[GGA-PBEsol] Ga4TeSe3 [P3m1], neutral Se-site vacancy (site 1 of 3), relative to the pure elements, supercell of 32 atoms (remark: doubtful: it includes the strain energy of another functional's geometry): defect formation energy = 3.04 eV